Calculated properties

CsRh2Se2 [I4/mmm, #139]
functional: r2SCAN+rVV10
density: 6.97 g/cm³
energy above competing phases: 90 meV/atom
cohesive energy: 4.15 eV/atom
states at Fermi level: 0.80 per eV per atom

MgPdI6 [P312, #149]
functional: r2SCAN
field gradient Vzz at I: 75.25 10²¹ V/m²
asymmetry η of the gradient at I: 0.42
quadrupole coupling of ¹²⁷I: 1251.8 MHz

Li4Ca3Si4 [Immm, #71]
functional: anisotropic Eliashberg theory in PBEsol
superconducting temperature by anisotropic Eliashberg theory: 5.6 K

LaIn2I5 [P21/m]
functional: r2SCAN+rVV10, averaged at 300 K
mean hole mass: 0.50 mₑ

La2O2Te [I4/mmm, #139]
functional: DD-r2SCANH with spin-orbit coupling
theoretical band gap: 3.1 eV

SrSnN2 [I-42d, #122]
functional: HSE06
theoretical band gap: 2.2 eV

RaAg2Tl [Pmma, #51]
functional: PBEsol
logarithmic mean energy of the phonons that couple: 6.1 meV
London penetration depth without defects: 54 nm
coherence length without defects: 1264 nm
product of λ and the phonons' mean square energy: 27 meV²

Cu3S8 [R-3]
functional: r2SCAN
formation energy: -0.1 eV per atom

Mg3Rh5B2 [P4/mbm, #127]
functional: r2SCAN
magnetic moment: 0.0 μB per atom

AcWN3 [R3c, #161]
functional: at 0 K, r2SCAN
largest clamped Pockels coefficient r: 20.27 pm/V
largest clamped n³r: 638.9 pm/V
clamped n³r over the permittivity along the field in the best direction: 16.19 pm/V

Na5SnSb [R3m]
functional: PBE
formation energy: -0.2 eV per atom

SrPtN [P42/mmc, #131]
functional: r2SCAN
phonon-limited resistivity at 300 K: 5 μΩ cm